{"compound": "W", "space_group": "Im-3m, #229", "system": "in shear on (110) along [001], other stresses relaxed", "method": "r²SCAN", "length of the most stretched W–W bond at 0% shear strain [Å]": 2.743, "length of the most stretched W–W bond at 1.4% shear strain [Å]": 2.761, "length of the most stretched W–W bond at 3.5% shear strain [Å]": 2.791, "length of the most stretched W–W bond at 7% shear strain [Å]": 2.846, "length of the most stretched W–W bond at 10.5% shear strain [Å]": 2.907, "length of the most stretched W–W bond at 14% shear strain [Å]": 2.972}